{"formula": "MnFe2Al", "sg": "I4/mmm", "xc": "PBEsol", "lattice constant a [Å]": 3.959, "lattice constant c [Å]": 5.589}
{"formula": "Al₅W", "sg": "P6₃22, #182", "case": "Pd_Al defect (site 3 of 3), 1 in 30", "xc": "r2SCAN+SOC", "remark": "doubtful: it includes the strain energy of another functional's geometry", "substitution energy [eV]": -0.69}
{"formula": "CrInS₃", "sg": "Cmc2₁, #36", "case": "2D slab, 2 layers", "xc": "r2SCAN+rVV10", "electron affinity [eV]": 5.05}
{"formula": "Pt₄Sr₃Ge₂(110) slab", "sg": "C2/m, #12", "case": "7.9 Å film", "xc": "HSE06", "density of states within about 0.2 eV of the Fermi level [states/eV per atom]": 0.380}
{"formula": "Al₃InP₃As", "sg": "Pm, #6", "xc": "mBEEF", "mean electron mass [electron masses]": 0.43}
{"formula": "gamma2-Mn5Al8", "sg": "R3m", "case": "Li substituting for Al (next to 7 Al and 5 Mn), 1 in 16", "xc": "PBEsol", "remark": "doubtful", "substitution energy [eV]": 1.09}
{"formula": "AlPtTa", "sg": "F4̄3m, #216", "xc": "optB86b-vdW", "calculated widest gap near the Fermi level [eV]": 0.557, "calculated gap between filled and empty levels [eV]": 0.557}
{"formula": "anti-bixbyite Mg₃N₂", "case": "Se_N defect (site 1 of 2), 1 in 16", "xc": "r²SCAN", "remark": "doubtful", "substitution energy [eV]": 1.92}
{"formula": "SnNiSc", "sg": "F4̄3m, #216", "xc": "HSE06", "calculated band gap [eV]": 0.00}
{"formula": "Y₄N₂STeSe", "sg": "Cm, #8", "xc": "r²SCAN", "median energy of the optical transitions [eV]": 5.513, "energy of mixing from Y4N2STe2 and Y4N2SSe2 in the C2/m structure [meV/atom]": 7.722}
{"formula": "Zr₃HfSb₂P₂", "sg": "P3m1, #156", "case": "Se_P defect (next to 3 Hf and 3 Zr), 1 in 8", "xc": "r2SCAN+SOC", "remark": "doubtful: it includes the strain energy of another functional's geometry", "substitution energy [eV]": 0.68}
{"formula": "6H-FeBaO₃", "sg": "P6₃/mmc, #194", "case": "V_Ba× defect (site 2 of 2), 30-atom cell", "xc": "r²SCAN", "density of states within about 0.4 eV of the Fermi level [states/eV per atom]": 0.095, "spin polarisation near the Fermi level [%]": -86.20, "net spin moment of the cell [μB]": 22, "largest spin moment on one atom [μB]": 3.844}